Task: estimate the r²SCAN result for AgCs2F6Fe in Fm-3m, No. 225.
Answer: net moment 0.00 μB/atom

Q: What does r²SCAN give for chalcopyrite ZnGeSb2 in I-42d?
A: The net moment is 0.00 μB/atom.

Q: What does r²SCAN give for Mg3O4V in R-3m, No. 166?
A: The net moment is 0.00 μB/atom.

Q: What does r²SCAN+U give for Cl4CrMn in P21212, No. 18?
A: The net moment is 0.00 μB/atom.

Q: What does r²SCAN give for β-SiZr in Cmcm, No. 63?
A: The net moment is 0.00 μB/atom.

Task: estimate the r²SCAN result for Be4LaN4Na in I422, No. 97.
Answer: net moment 0.00 μB/atom

Q: What does GGA-PBE give for Ni3Sc12Zn4 in R3, No. 146?
A: The net moment is 0.00 μB/atom.

Task: estimate the GGA-PBE result for CuHfKTe3 in Cmcm, No. 63.
Answer: net moment 0.00 μB/atom

Q: What does r²SCAN give for CuMg2 in Fddd, No. 70?
A: The net moment is 0.00 μB/atom.

Task: estimate the HSEsol result for CuLuS2 in P63mc, No. 186.
Answer: net moment 0.00 μB/atom

Q: What does HSE give for Hg2SO4 in P2/c?
A: The net moment is 0.00 μB/atom.

Task: estimate the r²SCAN result for CrVO4-type InO4P.
Answer: net moment 0.00 μB/atom

Task: estimate the GGA-PBE result for Ce3Sb in Pm-3m, No. 221.
Answer: net moment 0.66 μB/atom

Task: estimate the GGA-PBE result for GdPd2Si2 in I4/mmm.
Answer: net moment 0.00 μB/atom

Task: estimate the GGA-PBE result for Ni3Al7 in Im-3m.
Answer: net moment 0.00 μB/atom

Q: What does GGA-PBE give for As2O3 in P-3m1, No. 164?
A: The net moment is 0.00 μB/atom.

Q: What does r²SCAN give for LiBH4 in P31c?
A: The net moment is 0.00 μB/atom.

Task: estimate the r²SCAN+U+rVV10 result for O3-NaCrO2 in R-3m.
Answer: net moment 0.00 μB/atom

Q: What does r²SCAN give for UIr2Ge2 in P4/nmm?
A: The net moment is 0.00 μB/atom.

Q: What does HSE give for CaFeO5P in C2/c, No. 15?
A: The net moment is 0.00 μB/atom.

Q: What does r²SCAN give for AgF6Mg2Tl in Fm-3m, No. 225?
A: The net moment is 0.00 μB/atom.

Q: What does r²SCAN+U+rVV10 give for Br5MnRu in C2/m, No. 12?
A: The net moment is 0.00 μB/atom.

Q: What does r²SCAN give for Ni3SiZr2 in P63/mmc, No. 194?
A: The net moment is 0.00 μB/atom.

Task: estimate the r²SCAN result for EuPaCo2H6 in P4/mmm.
Answer: net moment 0.18 μB/atom

Q: What does DFT-LDA give for Pd2TlSb in P-6m2?
A: The net moment is 0.00 μB/atom.

Task: estimate the r²SCAN+rVV10 result for As2Cr4O9 in P321, No. 150.
Answer: net moment 0.00 μB/atom

Q: What does r²SCAN give for ordered EuGa0.5Al1.5 in R-3m, No. 166?
A: The net moment is 0.00 μB/atom.

Q: What does r²SCAN give for Sc3Mn2Co4Sb5 in P-4?
A: The net moment is 0.35 μB/atom.

Task: estimate the r²SCAN result for CaIn4 in I4/mmm.
Answer: net moment 0.00 μB/atom

Task: estimate the r²SCAN+rVV10 result for CrMnRbTe2 in I-4m2, No. 119.
Answer: net moment 0.00 μB/atom

Q: What does r²SCAN give for CoH6Hf in C2/m, No. 12?
A: The net moment is 0.00 μB/atom.

Q: What does r²SCAN+D4 give for As2H3I4N in P1, No. 1?
A: The net moment is 0.00 μB/atom.